1. tetragonal strontium titanium trioxide: HSEsol net magnetic moment μ 0.00 Bohr magnetons per atom